crystal; symmetry; system; functional; remark; result
gaseous V(iPr)Cl3⁺; -; triplet, rearranged, cation of: trichloro(isopropyl)vanadium; ωB97X-D3(BJ); -; zero-point energy 2.696 eV
gas-phase DEA reaction MoOBr + e⁻ → MoBr + O⁻; -; -; CCSD(T)//ωB97X-D3(BJ); "not checked against measurements; some of this molecule's thresholds have a large triples correction"; thermochemical threshold E_th(0 K) 4.91 eV
non-crystalline In₂O₃; -; O atom (neighbours In at 2.06 Å (which has 6 O), In at 2.11 Å (6 O), In at 2.17 Å (5 O)), undefected host, quenched structure no. 3; r2SCAN ΔSCF; "not checked against measurements; a learned potential made the glass"; ΔBE(O 1s) relative to the O mean in the defect-free film -0.48 eV
electron ionization of gaseous TiCl₃(OH) with neutral loss of TiCl₃ to leave OH⁺ and 2 free electrons; -; -; PBE0-D3(BJ)//ωB97X-D3(BJ); not checked against measurements; thermochemical threshold E_th(0 K) 17.21 eV
hafnium dioxide; Pca2₁; oxygen–hydrogen complex (Oᵢ–Hᵢ), lowest-energy structure taken separately for each charge; HSE06; not checked against measurements; "lowest principal value of the force dipole tensor at defect charge q = +1, Fermi level at the top of the valence band (positive when it dilates the crystal) 4.3 eV; elastic dipole tensor, middle principal component, q = +1, E_F at VBM, positive if the defect expands the lattice 10.8 eV; maximum eigenvalue of the elastic dipole tensor P_ij for q = +1 and E_F = E_VBM (positive = expansive) 20.2 eV"
polar orthorhombic (Pca21) Hf₀.₅Zr₀.₅O₂ with Ca on 3.12% of the cation sites and compensating vacancies on 1.56% of the O sites; -; ε_biax = +2%, (001) film, one Zr₁₆Hf₁₅CaO₆₃ SQS, monodomain, axes: 1 long, 3 along P (P = 0 in fluorite); LDA; not checked against measurements; "stiffness coefficient C11 315 GPa; stiffness coefficient C22 369 GPa; stiffness coefficient C33 347 GPa; stiffness coefficient C23 116 GPa; stiffness coefficient C13 102 GPa; stiffness coefficient C12 109 GPa"
ordered Hf₀.₅Zr₀.₅O₂; Pc; oxygen divacancy (v_O–v_O), polar orthorhombic phase, Hf and Zr in alternate (001) planes, charge +1, spin 1/2, on the O site with 1 Hf and 2 Zr at a mean 2.11 Å and the O site with 2 Hf and 2 Zr at a mean 2.19 Å, about C1 symmetry, nucleus: O with 2 Zr at 2.11 to 2.24 Å and 2 Hf at 2.20 to 2.24 Å, 4.54 Å from the atom with the most spin; HSE06; -; net p-electron spin within the atom's projector augmented-wave sphere 0.015 electrons
a-InGaZnO (In:Ga:Zn = 4:1:1); -; "In atom (with a share of the trapped electrons; neighbours O at 2.07, 2.11 and 2.16 Å; nearest metal In at 2.69 Å; 4.13 Å from the defect) at interstitial H (charge -1; as a hydroxyl; nearest metals In at 2.4 Å, In at 2.4 Å, In at 2.5 Å, In at 2.9 Å and Ga at 3.0 Å)"; HSE06 ΔSCF on r2SCAN geometries; "not checked against measurements; a learned potential made the glass; metals trap two of the electrons, and in HSE06 such forms are almost never as stable as charge +1; includes a lasting rearrangement of the glass; without the cell's charged background, about 0.2 eV higher per unit of positive charge"; ΔBE(In 3d) relative to the In mean in the defect-free film -0.06 eV
bare W(110); -; "reaction Ru(EtCp)2 → C14H17Ru* + H* (by C-H scission; Ru(EtCp)2 = bis(ethylcyclopentadienyl)ruthenium) at a full inhibitor layer of bis(dimethylamino)dimethylsilane (bound by SiMe2(NMe2)2 → SiC4H12N* + C2H6N*; 1.3 per nm²), 1.48 nm² cell"; r2SCAN+rVV10; "not checked against measurements; an unconfirmed saddle; the inhibitors move aside, over an unknown barrier"; "transition-state energy relative to the separated reactants 0.65 eV; activation energy E_a referenced to the adsorbed state 1.42 eV; shift of the transition-state energy by the inhibitor, inhibited less uninhibited surface, each at its best site 4.68 eV"
gaseous SiH3NH; -; -; ωB97M-V//ωB97X-D3(BJ); not checked against measurements; adiabatic ionization energy (rearranged cation) 5.77 eV
clean GaN(0001̄)-(2×2) with Ga adatoms; -; "reaction N2H4(g) → NH2* + NH2* (dissociative adsorption; NH2 goes to the N rest atom and NH2 to the Ga adatom) at an adatom and the nearest rest atom (bare Ga and bare N), cell cross-section 1.05 nm² parallel to the surface"; r2SCAN+rVV10; -; QTAIM (Bader) charge of the reacting Ga atom at the transition state 1.66 e
β-Si₃N₄(0001) precovered with 6.0 F nm⁻² and 6.0 NH nm⁻², with a further 0.7 HF nm⁻² adsorbed; -; simulation cell with a 1.50 nm² cross-section parallel to the surface; r2SCAN+rVV10; -; number of broken back bonds per cell 0.0
wurtzite-structure Al₀.₈₃Sc₀.₁₇N with 12.5% anion-site occupancy by oxygen and 4.17% charge-compensating metal-site vacancies; -; fully relaxed, single Al₃₈Sc₈N₄₂O₆ SQS; LDA; -; longitudinal sound velocity v_33^D 9.20 km s⁻¹
the aqueous oxidation of the Si-Si bond of SiH(SiH3)F-SiH3 (a cluster model of silicon) by H2O2; -; 3 further explicit waters, etchant at 1 mol/L, multistep oxidation; ωB97M-V/SMD//B3LYP-D4; this method missed its lab check; "effective activation Gibbs energy at 25 °C (maximum rise above the lowest preceding minimum, reactants included) 73.7 kJ mol⁻¹; decadic logarithm of the Eyring–Polanyi rate per bond in s⁻¹ at 25 °C with etchant at 1 mol dm⁻³ -0.1; log_10 of the second-order transition-state theory rate constant per bond in M⁻¹ s⁻¹ (25 °C, dilute limit) -0.1"
O vacancy in the vicinity of the a-InGa₃Zn₂O₈/a-Al₂O₃ interface; -; 5.1 Å into the amorphous Al2O3 from interface 2, total charge 0, reaction: the O vacancy + H2 → 2 H on its cations; HISS; "one path at one site in one model; the reactants have a lower arrangement; not checked against measurements"; energy of the initial state with respect to the neutral site plus free H₂ 0.59 eV
reaction SiClI2* → SiClI* + I* on Si-terminated ZrSi2(021) (axes c < a < b); -; -; optB88-vdW//rev-vdW-DF2; the same calculation in rev-vdW-DF2 missed its lab check; intrinsic activation energy of the surface step, from the adsorbed reactant 0.28 eV